Formula & Space group & Case & Method & Theoretical widest gap near the Fermi level [eV] & Theoretical gap between filled and empty levels [eV] \\
\hline
Sn4Ge4S3Se5 & Pm & P substituting for S (site 2 of 3), 1 in 6 & r2SCAN+rVV10 & 0.819 & 0.000 \\